Calculated properties

DFT-PBEsol gives ordered BaSrTiTe1.5Se2.5 in P1, No. 1 a bulk modulus of 24 GPa. DFT-PBEsol gives Ni3InSn2 in P6/mmm a bulk modulus of 128 GPa. DFT-PBEsol gives TiRh2Cu in P4/mmm a bulk modulus of 227 GPa. MACE-MPA-0 (machine-learned potential) predicts that Mo4Nb3Ru2 in P-3m1, No. 164 has a bulk modulus of 275 GPa. DFT (LDA) predicts that Ag2TeBr6 in R-3 has a bulk modulus of 24 GPa. DFT-PBEsol gives BCoLaN in P4/nmm, No. 129 a bulk modulus of 178 GPa. PET-OMat-S (machine-learned potential) predicts that In7AlN4P4 in P3m1 has a bulk modulus of 79 GPa. PET-OMat-S (machine-learned potential) predicts that AlAs6Ga5 in C222, No. 21 has a bulk modulus of 60 GPa.